DFT results

Within r2SCAN+rVV10, a rearranged form of fluorinated α-Al2O3(1-102), with terminal F and bridging F, after adsorbing 6.6 HF per nm² (1.22 nm² supercell) (remark: a rebuilt layer, which a real surface needn't reach; from a provisional projection) is found to have a bond-averaged ICOHP before surface treatment for the surviving backbonds to F and O of a surface Al atom to which the treatment attaches 1 new F of -5.75 eV and a mean ICOHP of the unbroken Al–F and Al–O backbonds after surface modification (surface Al bound to 1 of the added F atoms) of -5.09 eV.
fluorinated ZnO(10-10) (wurtzite, rearranged, with F) following O → 2 F substitution at 1.5 sites/nm² (1.34 nm² supercell) was studied in r2SCAN+rVV10 (remark: a rebuilt layer, which a real surface needn't reach; from a provisional projection), where its bond-averaged ICOHP before surface treatment for the surviving backbonds to F and O of a surface Zn atom to which the treatment attaches 1 new F equals -1.92 eV and its mean ICOHP of the unbroken Zn–F and Zn–O backbonds after surface modification (surface Zn bound to 1 of the added F atoms) equals -1.91 eV.